Crystal; Symmetry; Case; Functional; Remark; Result
tetragonal Nb5 Ru1; P4/mmm; neutral vacant Ru site, supercell of 24 atoms; HISS; -; density of states within about 0.4 eV of the Fermi level 0.796 states/eV per atom
tetragonal Si1 Ta2; I4/mcm; Ag-on-Ta substitution, 1 of 16 replaced; r²SCAN+rVV10; -; density of states within about 0.4 eV of the Fermi level 0.510 states/eV per atom
hexagonal N4 Nb3 Zr1; P-6m2; P-on-N substitution (next to 6 Nb), 1 of 16 replaced; PBEsol; -; density of states within about 0.4 eV of the Fermi level 0.293 states/eV per atom
cubic F6 Nb1 V1; Fm-3m; Hf-on-Nb substitution, 1 of 4 replaced; optB86b-vdW; not the ground state; "density of states within about 0.4 eV of the Fermi level 0.526 states/eV per atom; spin polarisation near the Fermi level -41.80 %; net spin moment of the cell 9 μB; largest spin moment on one atom 2.513 μB"